Q: What does r2SCAN+rVV10 on rev-vdW-DF2 geometries give for an ordered monolayer of the sulfonic acid C4H10O3S (R-SO3H → RSO3* + ½ H2, R = butyl) on bare Rh(111) substrate (grafting density 3.22 molecules/nm², 1 per simulation cell) (remark: this kind of calculation missed its lab check; such changes were mostly too negative)?
A: The overlayer-induced change in work function ΔW is -2.11 eV.

Q: What does optB88-vdW on rev-vdW-DF2 geometries give for an ordered monolayer of the amine C8H19N (R-NH2 → RNH2*, R = octyl) on uncovered β-Ga₂O₃ (010) surface (grafting density 4.37 molecules/nm², 3 per simulation cell) (remark: this kind of calculation missed its lab check; such changes were mostly too negative; includes a rearrangement of the surface)?
A: The work function change upon coating (vacuum level shift, no band bending) is -2.54 eV.

Task: estimate the rev-vdW-DF2 result for an ordered monolayer of the thiol C4H10S (R-SH → RS* + ½ H2, R = butyl) on bare Pd(111) substrate (grafting density 3.81 molecules/nm², 1 per simulation cell) (remark: this kind of calculation missed its lab check; r2SCAN+rVV10's magnetism here may be an artefact; such changes were mostly too negative).
Answer: overlayer-induced change in work function ΔW -1.61 eV

Q: What does BEEF-vdW on rev-vdW-DF2 geometries give for an ordered monolayer of the carboxylic acid C7H5F9O2 (R-COOH → RCOO* + ½ H2, R = 1H,1H,2H,2H-perfluorohexyl) on pristine NiAl(110) (grafting density 2.89 molecules/nm², 1 per simulation cell) (remark: this kind of calculation missed its lab check; such changes were mostly too negative)?
A: The overlayer-induced change in work function ΔW is 0.17 eV.

Q: What does optB88-vdW on rev-vdW-DF2 geometries give for an ordered monolayer of the sulfonic acid C6H6O3S (R-SO3H → RSO3* + ½ H2, R = phenyl) on bare Al(111) substrate (grafting density 4.15 molecules/nm², 2 per simulation cell) (remark: this kind of calculation missed its lab check; such changes were mostly too negative; noisy by about 0.05 eV; a thicker slab binds a little more weakly)?
A: The overlayer-induced change in work function ΔW is -1.69 eV.

Task: estimate the optB88-vdW on rev-vdW-DF2 geometries result for an ordered monolayer of the thiol C6HF5S (R-SH → RS* + ½ H2, R = pentafluorophenyl) on pristine TiN(100) (grafting density 3.2 molecules/nm², 2 per simulation cell) (remark: this kind of calculation missed its lab check; such changes were mostly too negative; noisy by about 0.05 eV).
Answer: overlayer-induced change in work function ΔW 2.25 eV

Task: estimate the r2SCAN+rVV10 on rev-vdW-DF2 geometries result for an ordered monolayer of the phosphonic acid C11H26NO3P (R-PO(OH)2 → RPO3H* + H*, R = 11-aminoundecyl, H* on a surface anion) on clean (001) surface of monoclinic WO₃ (grafting density 1.84 molecules/nm², 1 per simulation cell) (remark: this kind of calculation missed its lab check; such changes were mostly too negative; protons moved, so the layer isn't quite the equation's product).
Answer: work function change upon coating (vacuum level shift, no band bending) -1.13 eV

Task: estimate the BEEF-vdW on rev-vdW-DF2 geometries result for an ordered monolayer of the thiol C6H5F9S (R-SH → RS* + ½ H2, R = 1H,1H,2H,2H-perfluorohexyl) on bare Ta(110) substrate (grafting density 3.72 molecules/nm², 2 per simulation cell) (remark: this kind of calculation missed its lab check; such changes were mostly too negative).
Answer: overlayer-induced change in work function ΔW -0.38 eV

Q: What does BEEF-vdW on rev-vdW-DF2 geometries give for an ordered monolayer of the phosphonic acid C12H27O3P (R-PO(OH)2 → RPO3* + H2, R = dodecyl) on bare Pt(111) substrate (grafting density 4.28 molecules/nm², 2 per simulation cell) (remark: this kind of calculation missed its lab check; such changes were mostly too negative)?
A: The overlayer-induced change in work function ΔW is -1.33 eV.

Task: estimate the r2SCAN+rVV10 on rev-vdW-DF2 geometries result for an ordered monolayer of the thiol C18H38S (R-SH → RS* + ½ H2, R = octadecyl) on bare CoSi2(111), ending in a Si-Co-Si trilayer (grafting density 3.28 molecules/nm², 2 per simulation cell) (remark: this kind of calculation missed its lab check; such changes were mostly too negative).
Answer: overlayer-induced change in work function ΔW -1.71 eV

Q: What does r2SCAN+rVV10 on rev-vdW-DF2 geometries give for an ordered monolayer of the thiol C11H25NS (R-SH → RS* + ½ H2, R = 11-aminoundecyl) on bare Mo(110) substrate (grafting density 3.58 molecules/nm², 1 per simulation cell) (remark: this kind of calculation missed its lab check; such changes were mostly too negative)?
A: The overlayer-induced change in work function ΔW is -2.46 eV.

Task: estimate the rev-vdW-DF2 result for an ordered monolayer of the phosphonic acid C6H7O3P (R-PO(OH)2 → RPO3H* + H*, R = phenyl, H* on a surface anion) on clean rutile SnO₂ (110) surface (grafting density 3.11 molecules/nm², 2 per simulation cell) (remark: this kind of calculation missed its lab check; sensitive to the slab's thickness; such changes were mostly too negative; a proton has passed between the heads, so the equation gives their average form).
Answer: work function change upon coating (vacuum level shift, no band bending) -1.78 eV

Q: What does BEEF-vdW on rev-vdW-DF2 geometries give for an ordered monolayer of the alcohol C8H18O (R-OH → RO* + ½ H2, R = octyl) on pristine RuAl(110) (grafting density 3.19 molecules/nm², 2 per simulation cell) (remark: this kind of calculation missed its lab check; r2SCAN+rVV10's magnetism here may be an artefact; such changes were mostly too negative)?
A: The overlayer-induced change in work function ΔW is -1.46 eV.

Q: What does optB88-vdW on rev-vdW-DF2 geometries give for an ordered monolayer of the phosphonic acid C11H25O4P (R-PO(OH)2 → RPO3H* + H*, R = 11-hydroxyundecyl, H* on a surface anion) on pristine GaN(101̄0) (grafting density 2.43 molecules/nm², 2 per simulation cell) (remark: this kind of calculation missed its lab check; such changes were mostly too negative; protons moved, so the layer isn't quite the equation's product)?
A: The work function change upon coating (vacuum level shift, no band bending) is 1.80 eV.

Q: What does rev-vdW-DF2 give for an ordered monolayer of the phosphonic acid C12H27O3P (R-PO(OH)2 → RPO3H* + ½ H2, R = dodecyl) on bare θ-TaN(0001), ending in Ta (grafting density 3.36 molecules/nm², 1 per simulation cell) (remark: this kind of calculation missed its lab check; such changes were mostly too negative; a packing that reacted further is lower, so the layer may not last)?
A: The overlayer-induced change in work function ΔW is -3.03 eV.

Task: estimate the r2SCAN+rVV10 on rev-vdW-DF2 geometries result for an ordered monolayer of the alkyne C10H18 (R-C≡CH → RCC* + ½ H2, R = octyl) on bare Ir(111) substrate (grafting density 3.93 molecules/nm², 1 per simulation cell) (remark: this kind of calculation missed its lab check; such changes were mostly too negative).
Answer: overlayer-induced change in work function ΔW -1.88 eV